{"compound": "FeNi4Al6", "space_group": "Immm, #71", "system": "double counting: fixed, bands: pbesol, kelvin: 600", "method": "PBEsol+DMFT at 600 K with a fixed double counting, paramagnetic", "energy gap from paramagnetic DMFT [eV]": 0.0, "correlation-induced mass enhancement calculated with DMFT": 1.36, "DMFT electronic specific heat coefficient per formula unit [mJ/(mol K²)]": 13.5, "maximum single-axis long-lived local moment of the paramagnetic phase from DMFT [μ_B]": 0.43, "maximum instantaneous local moment along a single axis (DMFT) [μ_B]": 1.69}
{"compound": "ScAlP2", "space_group": "Pmn2_1, #31", "method": "r2SCAN+rVV10", "formation energy from the elements [eV atom⁻¹]": -1.19}
{"compound": "MnCo4Ru2B5", "space_group": "P-3m1, #164", "method": "r2SCAN meta-GGA", "maximum magnetic moment on an individual atom [μ_B]": 3.92, "μ_0M [T]": 0.00, "abs(P(E_F)) [%]": 0.00, "energy of the lowest non-ferromagnetic order relative to the ferromagnetic state [meV per magnetic atom]": -95}
{"compound": "CdFeInTiO6", "space_group": "Pmn2_1, #31", "method": "r2SCAN+U", "stabilisation energy of spiral magnetic order with respect to the lowest-energy collinear order [meV per magnetic atom]": 11.7, "turn angle per unit length of the magnetic spiral [° per nm]": 419, "real-space periodicity of the spiral magnetic order [Å]": 9, "angle away from parallel or antiparallel alignment for the spiral's nearest rotating spins [degrees]": 39}
{"compound": "Sc2VCr2Ge4", "space_group": "Pnma, #62", "method": "r2SCAN meta-GGA", "maximum magnetic moment on an individual atom [μ_B]": 2.86, "μ_0M [T]": 0.00, "abs(P(E_F)) [%]": 0.00}
{"compound": "Li2AgO2", "space_group": "Immm, #71", "system": "bands: r2scan", "method": "r2SCAN meta-GGA", "bandwidth W of the frontier d manifold [eV]": 1.13, "largest transfer integral within the frontier d-band manifold [eV]": 0.058, "spread in frontier d-orbital energies ε_d [eV]": 0.00}
{"compound": "Mn3Co4Ge6", "space_group": "Cmm2, #35", "method": "r2SCAN meta-GGA", "net spin moment [μB/atom]": 0.80}
{"compound": "Cu6InP3", "space_group": "Pmm2, #25", "method": "r2SCAN+rVV10", "volume per atom [Å^3/atom]": 15.3}
{"compound": "Zn3O2Te", "space_group": "P2_1, #4", "method": "r2SCAN+rVV10", "crystal density [g/cc]": 6.12, "energy above the lowest-energy combination of other phases [meV/atom]": 81, "cohesive energy (E_coh) [eV atom⁻¹]": 3.42}
{"compound": "In2AlAs3", "space_group": "I-4m2", "method": "AFQMC on cohesion (with the RPA's size correction)", "cohesive energy from auxiliary-field quantum Monte Carlo [eV atom⁻¹]": 3.36, "correlation fraction of the cohesive energy (E_coh^corr/E_coh) [%]": 47}
{"compound": "strontianite (SrCO3)", "space_group": "Pnma", "method": "r2SCAN, Reuss's bound at 300 K", "r2SCAN-calculated K_Reuss at 300 K [GPa]": 57.3, "observed": "bulk modulus = 59 GPa (strontianite (aragonite type), single crystal, 298 K, adiabatic, aggregate from single-crystal stiffnesses, Brillouin spectroscopy)"}
{"compound": "Mg3O2(TeO3)", "space_group": "P2_1, #4", "method": "r2SCAN+rVV10", "calculated energy band gap [eV]": 3.38}